| formula | case | theory | remark | result |
|---|---|---|---|---|
| a-InGaZnO (In:Ga:Zn = 2:1:3) | O atom (bonded to 1 In and 2 Zn; 2.72 Å from the defect) at an O vacancy (charge +2; the missing O was bonded to 2 Ga and 2 Zn; nearest metals Ga at 1.9 Å, Zn at 2.4 Å, Ga at 2.4 Å, Zn at 2.5 Å and Zn at 3.6 Å) | HSE06 on r2SCAN geometries | such values missed their lab check; a learned potential made the glass; includes a lasting rearrangement of the glass | quadrupole coupling C_Q of ¹⁷O 4.72 MHz |
| reaction Co(Me-amd)2* → Co(CH3NC(CH3)NCH2)(Me-amd)* + H* on Co/Si-terminated CoSi(100) precovered with 6.4 Cl per nm² | 1.56 nm² cell, Me-amd: N,N'-dimethylacetamidinate | optB88-vdW//rev-vdW-DF2 | the same calculation in rev-vdW-DF2 missed its lab check on clean surfaces' barriers; the barrier may be far too high, as the path may not begin at the reactant's lowest pose; the surface itself rearranges; the layer rearranges into a higher form than its reference, and a lower one may exist; the barrier may be too low, as DFT didn't follow the whole path; the clean surface was searched harder than the layer | energy of the transition state less that on the clean surface, both relative to the gas 2.12 eV |
| Ge(100)-(2×1):H with one H per dimer atom | etch step (*Ge)2(*GeH)GeH + F2(g) → (*Ge)2(*GeH)GeF + HF(g) (F2 replacing H), simulation cell of 1.28 nm² | r2SCAN+rVV10 | - | change in the cell's outward dipole (after the step, with any gaseous product gone, from the surface before the step) -0.22 e Å |
| glassy Zn2SiO4 | reaction Si-O + HCl → Si-Cl + H-O of one molecule with one Si-O bond, at one 1.65 Å bond of the attacked SiO4 unit, selected for low transition-state energy, the leaving O bound to 1 Si and 3 Zn at 89°, 121° and 123° from the bond | r2SCAN+rVV10 | this method missed its lab check on reaction energies; a learned potential made the glass; other bonds change too; the search is unsure in glasses with a metal; the molecule splits at another bond first; the attacked bond doesn't fully break | reaction energy (from the free gas and the empty glass, negative if favourable) 0.67 eV |